Computed values

Formula; Space group; experiment; Functional; Static dielectric constant
beryllium chloride BeCl2; Pa-3, no. 205; -; PBE0; 4
V2Mo3O14; Pna21; -; r2SCAN+U; 29
lithium barium tin telluride Li2BaSn2Te4; R-3m, no. 166; -; r2SCAN+rVV10; 43
magnesium gallium hafnium nitride MgGa2HfN4; R-3m, no. 166; -; r2SCAN; 26
LiNb3O5F6; C2/c, no. 15; -; r2SCANh; 22
TiSn3O8; Immm; -; HSE06; 20
ordered Cd0.5Zn0.5SiAs2; I-4, no. 82; -; r2SCANh; 12
CuAlSiAs2S; C222_1, no. 20; -; r2SCANh; 10
BaTi2O3F4; C2/m, no. 12; -; r2SCANh; 30
Zn2NCl; Pna2_1, no. 33; -; r2SCAN; 18
La(N3)F2; P2_1/m, no. 11; -; r2SCANh; 8
lithium niobium tungsten oxide Li7Nb7WO24; R3, no. 146; -; r2SCANh; 20
Sc4Ti3O12; R3m; -; r2SCAN; 28
ordered CdSn0.5Si0.5P2; I-4, no. 82; -; r2SCANh; 12
rubidium gadolinium titanium oxide RbGdTi2O6; Cmc2_1, no. 36; -; HSE06; 21
tantalum vanadium oxide TaVO5; Pnma, no. 62; -; r2SCAN+U+rVV10; 27
Zn3TeS2; Cc, no. 9; -; r2SCANh; 9
hafnium niobium oxide HfNb4O8; P6_3/mmc, no. 194; -; HSE06; 14
MgTa2O6; P42/mnm; static permittivity 28 (ceramic, 298 K); r2SCAN; 31
Cs2Al2GeTeO9; P21/m; -; HSE06; 7
potassium zinc aluminum sulfide KZnAlS3; Cc, no. 9; -; r2SCAN; 8
MoBO3; R-3c, no. 167; -; r2SCAN+U, with HSE06's ε∞; 7
MgAl2GeN4; Pmn2_1, no. 31; -; r2SCAN; 8
lithium niobium oxide Li3Nb5O14; R3, no. 146; -; HSE06; 45
ordered Hg0.5Cd0.5Se0.5S0.5; R3m, no. 160; -; HSEsol; 13
beryllium zinc phosphide BeZnP4; P4_1, no. 76; -; r2SCANh; 9
CsCuZnTiS4; P2; -; HSEsol; 6
Li2Zr3Pt2AuIn3; I-4m2, no. 119; -; HSEsol; 23
ZrMo4O14; P-1; -; r2SCAN+rVV10; 62
strontium nickel titanium oxide Sr18NiTi8O36; Fmmm, no. 69; -; r2SCAN; 45
CrMoO6; P21/c; -; r2SCAN; 11
BaNbO2N; Pmc2_1, no. 26; -; r2SCAN; 33